First-principles data

| crystal | space group | system | theory | N(E) within ~0.2 eV of E_F [states/eV per atom] |
|---|---|---|---|---|
| rhombohedral TiHfCN | R3m | at the lattice parameters of HfZrCN | DFT-PBEsol | 0.330 |